r²SCAN+D3(BJ) predicts that Rb2Cu2OSe [Amm2] has a lowest zone-center optical phonon frequency (negative if imaginary) of -29.64 cm-1, an average high-frequency dielectric constant of 3.962 and a mean long-wavelength refractive index of 1.990.
MACE-MPA-0 (machine-learned potential) predicts that MoPt3 [R-3m, no. 166] has a lowest zone-center optical phonon frequency (negative if imaginary) of 52.08 cm-1.
EAM (force field) gives Ta2Pd [I4/mcm, no. 140] a lowest zone-center optical phonon frequency (negative if imaginary) of 54.58 cm-1.
r2SCAN meta-GGA gives LuMoO4I [C2/m, no. 12] a lowest zone-center optical phonon frequency (negative if imaginary) of 31.72 cm-1.